r2SCAN meta-GGA run on Mg_Ga + H near the interface of amorphous SiO2 on amorphous InGaZnO4, 2.7 angstroms inside the InGaZnO4 (amorphous) from interface 1 (remark: one site in one model; shallow levels aren't counted) finished: stable charge across the gap of amorphous InGaZnO4 = 0.00 e